| Crystal | Functional | Remark | Result |
|---|---|---|---|
| amorphous Te-Sb-As (24 at.% Sb and 18 at.% As, balance Te) | r2SCAN with HSE06's shift | a learned potential made the glass | refractive index at a wavelength of 1550 nm 4.837 |
| amorphous La69Hf26Zr5 oxide | r2SCAN meta-GGA | a learned potential made the glass | static dielectric constant 22.2 |